Simulation summary

Experimentally, BN (cubic, F-43m) has a cohesive energy of 6.5 eV per atom (corrected for zero-point energy). BN [R3m] was studied in AFQMC, where its cohesive energy (E_coh) equals 6.788 eV/atom.
orthorhombic Sr₃CaS₄ [Cmmm] was studied in AFQMC, where its cohesive energy (E_coh) equals 4.838 eV/atom.
monoclinic AsSeCl [P2₁/m] was studied in AFQMC, where its cohesive energy (E_coh) equals 2.679 eV/atom.
Within AFQMC, monoclinic LiH₃SO [C2/m] is found to have a cohesive energy (E_coh) of 3.286 eV/atom.
trigonal AlInPSb [P3m1] was studied in AFQMC, where its cohesive energy (E_coh) equals 3.467 eV/atom.
rhombohedral InZnAsTe [R3m] was studied in AFQMC, where its cohesive energy (E_coh) equals 2.774 eV/atom.
Within AFQMC, trigonal Zn₂MgP₂ [P3̄m1] is found to have a cohesive energy (E_coh) of 2.668 eV/atom.
Within AFQMC, tetragonal Li₄OBr₂ [I4/mmm] is found to have a cohesive energy (E_coh) of 3.616 eV/atom.
monoclinic KH₂N [P2₁/m] was studied in AFQMC, where its cohesive energy (E_coh) equals 3.015 eV/atom.
Within AFQMC, rhombohedral InCaSI [R3m] is found to have a cohesive energy (E_coh) of 3.636 eV/atom.
Within AFQMC, hexagonal LiF₂H [P6₃/mmc] is found to have a cohesive energy (E_coh) of 3.914 eV/atom.
Within AFQMC, tetragonal Mg₂AgBO₄ [I4̄2m] is found to have a cohesive energy (E_coh) of 5.176 eV/atom.